{"formula": "4H-SiC", "sg": "P63mc", "case": "interstitial Ag, in its lowest form at each charge", "xc": "DD-r2SCAN", "remark": "not checked against measurements", "relaxation volume (charge +1, Fermi level at the valence band top) [Å³]": 18.6, "relaxation volume (charge +1, Fermi level at the conduction band bottom) [Å³]": 19.1, "slope of the formation energy with tensile biaxial strain in the (001) plane (charge +1, Fermi level at the valence band top) [meV/%]": -552, "slope of the formation energy with tensile strain under uniaxial stress along [100] (charge +1, Fermi level at the valence band top) [meV/%]": -220}
{"formula": "alpha-alumina", "case": "Vac_O–Vac_O, most stable configuration of each charge state", "xc": "DD-r2SCAN", "remark": "not checked against measurements", "relaxation volume (charge +2, Fermi level at the valence band top) [Å³]": 2.8, "relaxation volume (charge +2, Fermi level at the conduction band bottom) [Å³]": 18.9, "slope of the formation energy with tensile biaxial strain in the (001) plane (charge +2, Fermi level at the valence band top) [meV/%]": 95, "slope of the formation energy with tensile strain under uniaxial stress along [100] (charge +2, Fermi level at the valence band top, minimum over orientations) [meV/%]": 13, "slope of the formation energy with tensile strain under uniaxial stress along [100] (charge +2, Fermi level at the valence band top, maximum over orientations) [meV/%]": 60}